Computed values

Q: What does r²SCAN molecular dynamics give for a primary knock-on nitrogen atom in GaN in P6₃mc, no. 186 (wurtzite, coordinated by 4 Ga, 192-atom supercell at 0 K, recoil direction about 3° from [000-1] and 3° from the direction to a bonded neighbor, impact parameter 0.1 Å with the Ga atom 1.9 Å ahead, single trajectory at a recoil energy of 74 eV) (remark: the pseudopotentials are a few % off in the closest collision)?
A: The PKA kinetic energy at t = 293.17 fs is 0.06 eV, the PKA kinetic energy at t = 437.86 fs is 0.13 eV and the PKA kinetic energy at t = 657.65 fs is 0.02 eV.

Q: What does r²SCAN give for an O atom (bonded to 3 Ga; 2.66 Å from the defect) (the lower in shift of 2 such) at an O vacancy holding one H (charge -1; as H on metal; the missing O was bonded to 3 Ga; nearest metals Ga at 1.5 Å, Ga at 1.8 Å, Ga at 2.2 Å, Ga at 3.3 Å and Ga at 3.4 Å) in glassy Ga₂O₃ (remark: not checked against measurements; a learned potential made the glass; metals trap two of the electrons; without the cell's charged background, about 0.2 eV higher per unit of positive charge; with the core hole its sign may differ)?
A: The O 1s binding energy shift in the initial-state approximation, relative to the O mean in the pristine film is -0.04 eV and the initial-state ΔBE(O 1s) vs. the same atom without the defect is -0.05 eV.

Q: What does r²SCAN+rVV10 give for the reaction Si-O + H2 → Si-H + H-O of one molecule with one Si-O bond in ZrSiO₄ with an amorphous structure (a single Si–O bond of 1.59 Å picked for a low-lying TS, where the attacked Si has 4 O neighbours and the leaving O has 1 Si and 1 Zr, inclined at 126° to the bond, at the TS) (remark: a learned potential made the glass; other bonds change too; the highest of 2 saddles; the attacked bond doesn't fully break)?
A: The net charge on the attacked Si by Bader partitioning is 3.23 e, the Bader effective charge of the departing O atom is -1.47 e, the partial charge (Bader) on the attacking H of the molecule is -0.55 e and the Bader charge q(H) of the transferred atom is 0.66 e.

Q: What does DD-PBE0 on HSE06 geometries give for a nearest-neighbor F_O–Si_Hf pair in ZrHfO₄ in Pc, no. 7 (polar orthorhombic phase, Hf and Zr in alternate (001) planes, charge 0, spin 1/2, on the O site with 2 Hf and 1 Zr at a mean 2.11 Å, about C1 symmetry, nucleus: Zr with 7 O at 2.10 to 2.29 Å, 3.3 Å from the atom with the most spin) (remark: this charge is never the stable one)?
A: The e²qQ/h (⁹¹Zr) is 18.7 MHz and the spin density integrated over the atom's Voronoi cell is 0.008 electrons.

Task: estimate the rev-vdW-DF2 result for the band of the O-H stretch of hydrogen-bonded OH bonded to Si (the lower in wavenumber of 2 such; one mode per cell) at the reacting site after the step O-H* + SiMe3(OMe) → O-SiMe2(OMe)* + CH4 on α-cristobalite SiO2(101) with 4.9 single silanols per nm² (1.6 nm² cell) (remark: the product may have lower forms).
Answer: average length of the bonds undergoing the stretching vibration 0.992 angstrom

Task: estimate the ωB97M-V/C-PCM//B3LYP-D4 result for H₃PO₄-assisted hydrolysis of the Si–N bond in the SiCN cluster model SiF₃-N(CH₃)₂ in aqueous solution (explicit solvation by 3 further H2O, 1 mol dm⁻³ etchant, by an associative mechanism) (remark: this method missed its lab check; no saddle was found, so a constrained structure stands in for it).
Answer: ΔG(TS4) vs. separated reactants (Si–N cleavage, 25 °C) 1.7 kJ/mol

Task: estimate the rev-vdW-DF2 result for the band of the skeletal bend at Mo bonded to three Cl and three O (mixed with the skeletal bend at Hf bonded to Cl and six O; one mode per cell) at the reacting site after the step O-H* + MoOCl4 → O-MoOCl3* + HCl on hydroxylated m-HfO₂(-111) (2.3 terminal OH and 2.3 μ-OH per nm²) (1.3 nm² per periodic cell) (remark: such values missed their lab check in r2SCAN+rVV10; other bonds also changed, which the equation doesn't show; the product may have lower forms).
Answer: harmonic frequency ω 359 1/cm

Task: estimate the r²SCAN result for Li_Zr in monoclinic ZrO₂ (charge state -1) (remark: such values missed their lab check, which had only other elements).
Answer: Zr 3d binding energy shift relative to defect-free bulk in the initial-state approximation (single atom 3.2 Å from the defect centre) -0.34 eV, Zr 3d binding energy shift relative to defect-free bulk in the initial-state approximation (single atom 3.3 Å from the defect centre) -0.10 eV, mean initial-state Zr 3d binding energy shift of 2 atoms at 3.5 Å from the defect centre, relative to the pristine crystal -0.27 eV, Zr 3d binding energy shift relative to defect-free bulk in the initial-state approximation (single atom 3.6 Å from the defect centre) -0.45 eV and Zr 3d binding energy shift relative to defect-free bulk in the initial-state approximation (single atom 3.7 Å from the defect centre) -0.13 eV